Calculated properties

Q: What does r2SCAN+U give for Mg2MnIrO6 (space group R3)?
A: The density of states at the Fermi energy is 0.27 per eV per atom.

Q: What does r2SCAN give for GaCr2Se4 (space group Fd-3m)?
A: The plasma energy is 2.31 eV, the rms band velocity at the Fermi level is 3.99 ×10⁵ m/s, the ρ0 × λ is 39.3 ×10⁻¹⁶ Ω m² and the degree of spin polarization of the current is 28 %.

Task: estimate the r2SCAN result for Ba4Sr2Y3Sb3O18 (space group P1).
Answer: density ρ 6.19 g/cm³

Q: What does r2SCAN give for LaMnNi3Al (space group P-6m2)?
A: The slope of ln(magnetic moment) vs. ln(volume) is 0.95 and the bulk modulus of elasticity is 108 GPa.

Q: What does r2SCAN give for Mn3CoRu2As3 (space group Amm2)?
A: The bulk modulus of elasticity is 150 GPa.

Task: estimate the r2SCAN + spin-orbit coupling result for SnSbSe (space group R-3m).
Answer: spin-splitting energy ΔE (VB) 0.00 meV, α (VB spin splitting) 0.00 eV Å, conduction-band spin splitting 0.00 meV and CB spin-splitting coefficient α 0.00 eV Å

Task: estimate the r2SCAN result for CoPt3 (space group R-3m).
Answer: N_3d(EF) of Co in states/(eV·Co atom) 1.22 and N_5d(EF) of Pt in states/(eV·Pt atom) 0.72

Task: estimate the r2SCAN+rVV10 result for PrNdH2I4 (space group P-6m2).
Answer: hole effective mass mh* in the (001) plane 1.3 m₀ and effective mass of holes in the c direction 0.99 m₀

Task: estimate the r2SCAN result for Y4Ga12Sn (space group Im-3m).
Answer: average Bader volume of Y 16.5 Å^3, average Bader volume of Ga 20.5 Å^3 and average Bader volume of Sn 25.6 Å^3

Q: What does r2SCAN give for RbPtOsO6 (space group Imma)?
A: The electric field gradient Vzz at Rb is -1.36 ×10²¹ V/m², the Rb quadrupolar asymmetry parameter ηQ is 0.28, the Rb quadrupolar coupling constant CQ (absolute value) is 4.38 MHz and the highest-frequency Rb NQR line is 2.22 MHz.

Q: What does HSE06 give for Sr4GaMoO8 (space group Cmmm)?
A: The computed smallest direct gap is 1.59 eV.

Task: estimate the r2SCAN+U result for K2Co3(SO4)3(OH)2·2H2O (space group Cmc21).
Answer: per-atom electron population of the occupied K(3p) states 6.0, occupied K 3p band centre relative to the VBM -12.06 eV, per-atom electron population of the occupied Co(3d) states 7.2, occupied Co 3d band centre relative to the VBM -2.29 eV, per-atom electron population of the occupied H(1s) states 0.3 and occupied H 1s band centre relative to the VBM -7.45 eV